According to r2SCAN meta-GGA, Pt6SeS5Te6 (P31m) (remark: doubtful: it includes the strain energy of another functional's geometry) has an energy of mixing from PtSTe and PtSeTe in the P-3m1 structure of 0.120 meV/atom.